Simulation summary

According to B3LYP, Ba4Zn4P2BiSbO2 [P1] (remark: doubtful: it includes the strain energy of another functional's geometry) has a mixing energy relative to Ba2Zn2PSbO and Ba2Zn2PBiO in the Cm structure of 0.310 meV per atom.